Relaxed structures from a DFT study of the reaction NH3(g) → NH2* + H* (dissociative adsorption; NH2 goes to the In atom and H to the N atom) at two bonded surface atoms (bare In and bare N) on clean GaN(10-10)

They can include metastable forms and reference structures, such as a clean host or a free molecule. Learned potentials proposed many of the starting structures, and made any amorphous part.

A slab (Ga47H19InN49), relaxed in r2SCAN+rVV10 with the first 48 atoms held:
116
Lattice="12.7076 0 0 0 10.3482 0 0 0 22.5" pbc="T T F"
H 0 4.658 6
H 3.177 4.658 6
H 6.354 4.658 6
H 9.531 4.658 6
H 0 9.832 6
H 3.177 9.832 6
H 6.354 9.832 6
H 9.531 9.832 6
H 0 2.281 6.529
H 3.177 2.281 6.529
H 6.354 2.281 6.529
H 9.531 2.281 6.529
H 0 7.455 6.529
H 3.177 7.455 6.529
H 6.354 7.455 6.529
H 9.531 7.455 6.529
Ga 0 0 7.483
Ga 3.177 0 7.483
Ga 6.354 0 7.483
Ga 9.531 0 7.483
N 0 1.949 7.483
N 3.177 1.949 7.483
N 6.354 1.949 7.483
N 9.531 1.949 7.483
Ga 0 5.174 7.483
Ga 3.177 5.174 7.483
Ga 6.354 5.174 7.483
Ga 9.531 5.174 7.483
N 0 7.123 7.483
N 3.177 7.123 7.483
N 6.354 7.123 7.483
N 9.531 7.123 7.483
Ga 1.589 2.587 8.4
Ga 4.765 2.587 8.4
Ga 7.942 2.587 8.4
Ga 11.119 2.587 8.4
N 1.589 4.536 8.4
N 4.765 4.536 8.4
N 7.942 4.536 8.4
N 11.119 4.536 8.4
Ga 1.589 7.761 8.4
Ga 4.765 7.761 8.4
Ga 7.942 7.761 8.4
Ga 11.119 7.761 8.4
N 1.589 9.71 8.4
N 4.765 9.71 8.4
N 7.942 9.71 8.4
N 11.119 9.71 8.4
N 1.588 1.926 10.215
N 4.765 1.926 10.225
N 7.943 1.926 10.215
N 11.119 1.922 10.215
Ga 1.592 5.136 10.248
Ga 4.765 5.136 10.244
Ga 7.938 5.135 10.248
Ga 11.119 5.133 10.246
N 1.595 7.097 10.222
N 4.765 7.094 10.216
N 7.935 7.097 10.222
N 11.119 7.097 10.218
Ga 1.589 10.308 10.243
Ga 4.765 10.308 10.244
Ga 7.942 10.308 10.243
Ga 11.119 10.306 10.246
Ga 3.178 2.583 11.118
Ga 6.353 2.583 11.118
Ga 9.533 2.583 11.097
Ga 12.706 2.583 11.098
Ga 0.004 7.761 11.097
Ga 3.192 7.757 11.127
Ga 6.338 7.757 11.127
Ga 9.527 7.761 11.097
N 3.176 9.691 11.15
N 6.355 9.691 11.15
N 0.002 4.52 11.167
N 3.186 4.523 11.182
N 6.345 4.523 11.182
N 9.529 4.52 11.167
N 0.001 9.697 11.165
N 9.53 9.697 11.165
N 3.075 1.872 12.961
N 6.456 1.872 12.961
N 9.555 1.903 12.989
N 12.683 1.903 12.988
N 3.193 7.112 12.999
N 6.338 7.112 13
N 9.538 7.078 12.986
N 12.701 7.078 12.985
Ga 9.533 5.139 13.086
Ga 12.705 5.139 13.085
Ga 3.175 5.164 13.079
Ga 6.356 5.164 13.079
Ga 0 10.305 13.091
Ga 3.165 10.283 13.059
Ga 6.365 10.283 13.059
Ga 9.531 10.305 13.091
Ga 1.546 2.738 13.615
Ga 7.985 2.737 13.615
Ga 11.119 2.737 13.631
Ga 1.585 7.894 13.611
Ga 7.945 7.895 13.612
Ga 11.119 7.903 13.626
In 4.765 2.628 13.943
N 1.592 4.528 13.904
N 7.939 4.528 13.905
N 11.119 4.525 13.905
Ga 4.765 7.898 13.864
N 1.583 9.679 13.903
N 7.948 9.679 13.903
N 11.119 9.69 13.902
N 4.765 9.76 13.901
N 4.766 4.67 14.022
H 4.765 5.903 15.282
N 4.765 6.909 15.634
H 3.946 7.079 16.207
H 5.585 7.079 16.207

A slab (Ga47H19InN49), relaxed in r2SCAN+rVV10 with the first 48 atoms held:
116
Lattice="12.7076 0 0 0 10.3482 0 0 0 22.5" pbc="T T F"
H 0 4.658 6
H 3.177 4.658 6
H 6.354 4.658 6
H 9.531 4.658 6
H 0 9.832 6
H 3.177 9.832 6
H 6.354 9.832 6
H 9.531 9.832 6
H 0 2.281 6.529
H 3.177 2.281 6.529
H 6.354 2.281 6.529
H 9.531 2.281 6.529
H 0 7.455 6.529
H 3.177 7.455 6.529
H 6.354 7.455 6.529
H 9.531 7.455 6.529
Ga 0 0 7.483
Ga 3.177 0 7.483
Ga 6.354 0 7.483
Ga 9.531 0 7.483
N 0 1.949 7.483
N 3.177 1.949 7.483
N 6.354 1.949 7.483
N 9.531 1.949 7.483
Ga 0 5.174 7.483
Ga 3.177 5.174 7.483
Ga 6.354 5.174 7.483
Ga 9.531 5.174 7.483
N 0 7.123 7.483
N 3.177 7.123 7.483
N 6.354 7.123 7.483
N 9.531 7.123 7.483
Ga 1.589 2.587 8.4
Ga 4.765 2.587 8.4
Ga 7.942 2.587 8.4
Ga 11.119 2.587 8.4
N 1.589 4.536 8.4
N 4.765 4.536 8.4
N 7.942 4.536 8.4
N 11.119 4.536 8.4
Ga 1.589 7.761 8.4
Ga 4.765 7.761 8.4
Ga 7.942 7.761 8.4
Ga 11.119 7.761 8.4
N 1.589 9.71 8.4
N 4.765 9.71 8.4
N 7.942 9.71 8.4
N 11.119 9.71 8.4
N 1.589 1.926 10.215
N 4.774 1.931 10.23
N 7.941 1.927 10.215
N 11.111 1.925 10.216
Ga 1.592 5.129 10.249
Ga 7.938 5.125 10.25
Ga 11.115 5.129 10.246
N 1.588 7.095 10.219
N 4.765 7.094 10.218
N 7.943 7.092 10.216
N 11.12 7.096 10.219
Ga 1.587 10.312 10.244
Ga 4.766 10.318 10.243
Ga 7.943 10.317 10.237
Ga 11.119 10.312 10.243
Ga 4.769 5.127 10.251
Ga 3.182 2.584 11.116
Ga 6.37 2.586 11.15
Ga 9.517 2.586 11.123
Ga 12.702 2.583 11.092
Ga 0 7.761 11.101
Ga 3.177 7.762 11.097
Ga 6.356 7.756 11.097
Ga 9.53 7.752 11.099
N 0 4.52 11.164
N 3.183 4.523 11.181
N 6.349 4.526 11.183
N 9.529 4.523 11.165
N 3.177 9.694 11.156
N 6.359 9.689 11.153
N 9.527 9.69 11.16
N 12.706 9.696 11.167
N 3.085 1.872 12.967
N 6.459 1.88 12.979
N 9.546 1.907 12.982
N 12.688 1.901 12.98
N 3.17 7.108 12.986
N 6.365 7.106 12.988
N 9.532 7.078 12.991
N 12.702 7.08 12.992
Ga 6.369 10.303 13.047
Ga 6.385 5.148 13.102
Ga 9.508 5.12 13.089
Ga 12.7 5.136 13.083
Ga 3.174 5.163 13.094
Ga 3.156 10.292 13.073
Ga 9.545 10.316 13.055
Ga 12.703 10.307 13.092
Ga 1.547 2.735 13.612
Ga 11.115 2.735 13.603
Ga 1.577 7.901 13.633
Ga 4.769 7.904 13.642
Ga 7.954 7.897 13.635
Ga 11.116 7.899 13.628
Ga 7.99 2.671 13.844
In 4.769 2.702 13.91
N 1.586 4.524 13.895
N 7.945 4.516 13.925
N 11.114 4.521 13.896
N 1.578 9.686 13.913
N 4.772 9.714 13.891
N 7.956 9.692 13.927
N 11.112 9.69 13.907
N 4.77 4.73 14.008
H 7.996 0.625 15.275
N 8.049 1.621 15.611
H 8.918 1.748 16.121
H 7.291 1.806 16.259
